Computed values

At the r2SCAN level, AlB2-type niobium diboride shows a net magnetization of 0.00 Bohr magnetons per atom. At the the study of doping limits (r2SCAN+rVV10, against HSE06's band edges) level, Ga5SnSb3Te [P1] shows a Fermi-level limit for hole doping, measured upward from the top of the valence band of 0.00 eV, an n-type doping limit below the CBM of 0.47 eV and a minimum of the electron and hole doping limits of 0.00 eV. At the RPBE level, a (100) slab of Ti8Na3O16 [Pm, #6] shows a RPBE adsorption energy of H of -0.252 eV. At the HSE06 level, CuTe8S7O32 [P1, #1] shows a calculated minimum direct band gap of 3.40 eV. At the r2SCAN+rVV10 level, a (01-12) slab of germanium ditelluride (GeTe2) [P-3m1, #164] shows a vacuum work function of 5.18 eV. At the r2SCAN level, Ca2LaTaO6 [Pc] shows a ΔH_f of -3.45 eV/atom. At the r2SCAN level, a (11-20) slab of SnCu3 [P63/mmc, #194] (remark: perhaps lowered by a distortion) shows a surface energy γ of 1.10 J m⁻². According to an optimally tuned hybrid with spin-orbit coupling, Ca4Bi2O [I4/mmm] has a calculated band gap of 1.15 eV.